DFT results

Formula & Symmetry & Functional & Result \\
\hline
orthorhombic SrYAg2 & Amm2, no. 38 & r2SCAN & field gradient Vzz (Sr) 3.09 ×10²¹ V/m²; field gradient's asymmetry (Sr) 0.76; quadrupole coupling size (Sr) 22.8 MHz; highest NQR line (Sr) 3.61 MHz; field gradient Vzz (Y) 2.87 ×10²¹ V/m²; field gradient's asymmetry (Y) 0.66 \\
cubic Cu3Mn4ThO12 & Im-3, no. 204 & r2SCAN+U & sizes of spin moments (with spin-orbit coupling, Cu) 0.63 μB; sizes of spin moments (with spin-orbit coupling, Mn) 3.12 μB; net spin moment (with spin-orbit coupling) 11.00 μB per formula unit \\
monoclinic Rb3Sr2USe6 & C2/m, no. 12 & r2SCAN+rVV10 & energy of formation -1.81 eV per atom \\
ZrPdGa & P63/mmc & r2SCAN & colour CIELAB (L*) 78; colour CIELAB (a*) -2; colour CIELAB (b*) 4; colour CIELAB (C*) 4 \\